Simulation summary

optB88-vdW//r2SCAN+rVV10 run on amorphous Si3N4 with 4.3 NH2 and 4.3 NH per nm², (1-ethyl-1,4-cyclohexadiene)(ethylbenzene)ruthenium adsorbed on a full inhibitor layer of acetic acid (bound by AcOH + NH2* → C2H3O2* + NH3; 4.3 per nm²), less one molecule per cell,, 1.16 nm² cell (remark: not checked against measurements; crowded by its periodic images; one patch of a glass that a learned potential made; the slab has a lower form) finished: molecular E_ads, negative for exothermic adsorption = -1.29 eV
optB88-vdW//r2SCAN+rVV10 run on non-crystalline SiO2 with 4.1 surface OH groups per square nanometer, MoOCl4 adsorbed on a full inhibitor layer of acetic acid (bound by AcOH + OH* → C2H3O2* + H2O; 3.4 per nm²), in-plane cell area 1.45 nm² (remark: not checked against measurements; one patch of a glass that a learned potential made; the slab has a lower form) finished: molecular E_ads, negative for exothermic adsorption = -1.11 eV
r2SCAN+rVV10 run on non-crystalline Al2O3 with 7.2 surface OH groups per square nanometer, bis(ethylbenzene)molybdenum adsorbed on a full inhibitor layer of bis(dimethylamino)dimethylsilane (bound by SiMe2(NMe2)2 + H* → SiC4H12N* + C2H7N; 1.8 per nm²), less one molecule per cell,, in-plane cell area 1.11 nm² (remark: not checked against measurements; crowded by its periodic images; one patch of a glass that a learned potential made; the slab has a lower form) finished: molecular E_ads, negative for exothermic adsorption = -1.34 eV
r2SCAN+rVV10 run on clean (110) surface of tungsten, bis(ethylbenzene)molybdenum adsorbed on a full inhibitor layer of pyridine (bound by pyridine → C5H4N* + ½ H2; 4.7 per nm²), in-plane cell area 1.48 nm² (remark: not checked against measurements; a structure isn't fully relaxed) finished: molecular E_ads, negative for exothermic adsorption = -0.78 eV
rev-vdW-DF2//r2SCAN+rVV10 run on bare TiN(100), MoOF4 adsorbed on a full inhibitor layer of bis(dimethylamino)dimethylsilane (bound by SiMe2(NMe2)2 → SiC4H12N* + C2H6N*; 1.1 per nm²), less one molecule per cell,, 1.78 nm² cell (remark: not checked against measurements; its electronic state is in doubt) finished: molecular E_ads, negative for exothermic adsorption = -4.67 eV
optB88-vdW//r2SCAN+rVV10 run on clean (0001) surface of ruthenium, dicarbonyl(cyclopentadienyl)(ethyl)ruthenium adsorbed on a full inhibitor layer of butanethiol (bound by BuSH → C4H9S* + ½ H2; 5.7 per nm²), in-plane cell area 1.57 nm² (remark: not checked against measurements) finished: molecular E_ads, negative for exothermic adsorption = -0.49 eV
HSE06-D3(BJ)//r2SCAN+rVV10 run on Si(100)-2×1:H, with a single H on every dimer atom, dicarbonyl(cyclopentadienyl)(ethyl)ruthenium adsorbed, in-plane cell area 1.18 nm² (remark: not checked against measurements) finished: molecular E_ads, negative for exothermic adsorption = -0.63 eV
r2SCAN+rVV10 run on non-crystalline HfO2 with 6.7 surface OH groups per square nanometer, tetrakis(dimethylamido)hafnium adsorbed on a full inhibitor layer of CF3COOH (bound by CF3COOH + OH* → C2O2F3* + H2O; 4.2 per nm²), less one molecule per cell,, in-plane cell area 1.19 nm² (remark: not checked against measurements; one patch of a glass that a learned potential made) finished: molecular E_ads, negative for exothermic adsorption = -0.95 eV
optB88-vdW//r2SCAN+rVV10 run on θ-TaN(0001), with a full layer of NH in the places of the next N, HfCl4 adsorbed, in-plane cell area 0.89 nm² (remark: not checked against measurements; its electronic state is in doubt) finished: molecular E_ads, negative for exothermic adsorption = -1.26 eV
optB88-vdW//r2SCAN+rVV10 run on non-crystalline Ta2O5 with 4.7 surface OH groups per square nanometer, bis(ethylcyclopentadienyl)ruthenium adsorbed on a full inhibitor layer of ethanol (bound by EtOH + OH* → C2H5O* + H2O; 4.7 per nm²), in-plane cell area 1.27 nm² (remark: not checked against measurements; one patch of a glass that a learned potential made; the slab has a lower form) finished: molecular E_ads, negative for exothermic adsorption = -0.85 eV